| Compound | Symmetry | System | lab value | Theory | Remark | Result |
|---|---|---|---|---|---|---|
| Sn<sub>2</sub>Rb<sub>2</sub>O<sub>3</sub> | R-3m | sheared by +2.4% between the [1-100] and [0001] axes | - | PBEsol | without LO-TO splitting | highest zone-center phonon frequency 674 cm⁻¹ |
| Ni | - | (110) in-plane biaxial strain of +1.5% | - | LDA | - | orbital moment of the most magnetic element 0.047 μB; energy relative to the unstrained cell 6.330 meV/atom; mean in-plane stress, positive in tension 6.893 GPa |
| Os<sub>3</sub>YB<sub>2</sub> | P6/mmm | - | - | MACE-MPA-0 (machine-learned potential) | - | shear modulus (Hill average) 85.27 GPa; Young's modulus (Hill average) 227.5 GPa; elastic constant C11 316.6 GPa; elastic constant C12 207.0 GPa; elastic constant C13 154.9 GPa; elastic constant C33 387.0 GPa |
| SnCa<sub>2</sub>Ba | Cmcm | - | - | MACE-MPA-0 (machine-learned potential) | doubtful: it relaxed to a cell whose proportions differ from the given one's by over 8%; without LO-TO splitting | highest zone-center phonon frequency 152 cm⁻¹ |
| AuRh | I4<sub>1</sub>/amd | - | - | PBEsol | - | density of states within about 0.2 eV of the Fermi level 1.254 states/eV per atom; mean Fermi velocity 2.741 10⁵ m/s; spin polarisation near the Fermi level -6.35 %; largest spin moment on one atom 0.795 μB |
| In<sub>2</sub>FeYb | Cmcm | - | - | HSE06 | - | net magnetic moment 0.70 μB per atom |
| Cu<sub>2</sub>CaAsSb | P3m1 | - | - | r2SCAN | - | bulk modulus 64 GPa |
| GdNiO2 | P4/mmm | at 12 GPa | - | LDA | - | net magnetic moment 1.73 μB per atom |
| Tl<sub>2</sub>Te<sub>5</sub> | C2/m | - | - | PBEsol | - | lattice constant a 10.91 Å; lattice constant b 8.502 Å; density 7.599 g/cm³; mean distance to the nearest neighbour 3.061 Å; β of the conventional cell 114.3 ° |
| Nb<sub>2</sub>O<sub>5</sub> | C2/m | sheared by +4.5% between the [001] and [010] axes | unstrained Nb2O5 (orthorhombic, Pbam): band gap = 3.5 eV | DD-r2SCANH | - | calculated smallest direct gap 5.220 eV |
| Cu<sub>3</sub>Ag<sub>5</sub> | I4mm | - | - | r2SCAN | - | formation energy 0.09 eV per atom |
| ordered Li<sub>4</sub>Sn<sub>0.5</sub>Ge<sub>0.5</sub>O<sub>4</sub> | Amm2 | sheared by +3% between the [010] and [001] axes | - | evGW@r2SCAN | - | onset of strong absorption (10 per μm) 7.116 eV; reflectance at 589 nm 5.463 %; refractive index at 589 nm 1.610; extinction coefficient at 589 nm 0.000; refractive index at 193 nm 1.829; extinction coefficient at 193 nm 0.000 |
| Rh<sub>2</sub>FeS<sub>4</sub> | P-1 | under uniaxial strain of +1% in the [001] direction | - | PET-OMat-S (machine-learned potential) | - | volume 16.3 Å³ per atom |
| Zn2SiO4 | I4/mmm | - | Zn2SiO4 (R-3): formation enthalpy = -1644 kJ/mol | r2SCAN | - | formation energy -1.83 eV per atom |
| Bi<sub>4</sub>SnS<sub>7</sub> | Cm | under uniaxial strain of -1.5% in the [100] direction | - | SevenNet-0 (machine-learned potential) | - | energy relative to the unstrained cell 0.439 meV/atom; uniaxial stress, positive in tension -0.350 GPa |
| ordered Hf<sub>0.5</sub>Ti<sub>0.5</sub>O<sub>2</sub> | P-42<sub>1</sub>m | (001) in-plane biaxial strain of -0.8% | Hf0.5Ti0.5O2 (orthorhombic, Pbcn): optical gap = 3.42 eV (film, annealed, indirect allowed transition, XPS Hf:Ti 0.38:0.62, optical absorption) | HSE06 | - | calculated band gap 3.97 eV |
| Lu6TeO12 | R-3 | on the lattice of Sc6TeO12 | - | r2SCAN | - | hole mass (harmonic mean over directions) 2.223 m_e |
| In<sub>5</sub>FeY<sub>3</sub> | P-62m | - | - | r2SCAN | not the ground state | volume 23.9 Å³ per atom |
| lithium aluminum selenide | I-42d | -1.6% axial strain in the [100] direction | - | PET-OMAD-S (machine-learned potential) | - | energy relative to the unstrained cell 0.602 meV/atom; uniaxial stress, positive in tension -0.522 GPa |
| CuRhMg<sub>5</sub> | P4/mmm | - | - | LDA | - | formation energy -0.13 eV per atom |
| BaCaIn2Bi4 | Imma | - | - | vdW-DF2 | doubtful | density of states within about 0.4 eV of the Fermi level 0.424 states/eV per atom |
| TiCaO<sub>3</sub> | P4mm | - | - | LDA | doubtful | hole mass (harmonic mean over directions) 1.465 m_e |
| ordered Cs<sub>0.5</sub>Rb<sub>0.5</sub>O<sub>4</sub>Br<sub>0.5</sub>Cl<sub>0.5</sub> | R3m | - | - | evGW0@r2SCAN | - | calculated smallest direct gap 8.695 eV; median energy of the optical transitions 17.58 eV |
| ordered Al<sub>0.5</sub>Ga<sub>0.5</sub>Te | Cm | (001) in-plane biaxial strain of +1.5% | - | HSE06+D3 | - | calculated smallest direct gap 1.448 eV; hole mass (harmonic mean over directions) 0.317 m_e; energy relative to the unstrained cell 3.331 meV/atom; mean in-plane stress, positive in tension 1.215 GPa |
| TaV2C2 | Immm | - | - | HSE06 | without LO-TO splitting | highest zone-center phonon frequency 743 cm⁻¹ |
| Pt<sub>5</sub>La<sub>2</sub>Si<sub>2</sub> | P4/mmm | - | - | HSE06 | - | bulk modulus 140 GPa |
| AuYSi | P6<sub>3</sub>/mmc | - | - | OFR2 | - | calculated band gap 0.00 eV |
| PtPd3Fe4 | I4/mmm | spins ferromagnetic | - | PBEsol+SOC | - | net magnetic moment 1.61 μB per atom |
| In5AlP4As2 | P3m1 | +2% biaxial strain in the (11-20) plane | - | HSE06 | - | strain normal to the (11-20) plane -1.234 % |
| PtSn<sub>2</sub>TiSe<sub>8</sub> | Cm | - | - | PET-OMat-S (machine-learned potential) | doubtful: it includes the strain energy of another functional's geometry | formation energy -0.52 eV per atom |
| Pt<sub>8</sub>TaZr | Cmmm | - | - | EAM (force field) | - | volume 16.2 Å³ per atom |
| PdFeHf<sub>2</sub>P<sub>2</sub> | P-4m2 | - | - | LDA | - | mean electron effective mass 0.34 electron masses |